| Formula | Symmetry | Case | Functional | Remark | Result |
|---|---|---|---|---|---|
| CoO4Pd | P2/m, monoclinic | - | r2SCAN | the magnetic order is undecided | net moment 0.17 μB per atom |
| aluminum fluoride oxide | Pmmn, orthorhombic | compare: mixture | LDA against the same mixture | - | energy in LDA above the mixture of its competing phases 70 meV per atom |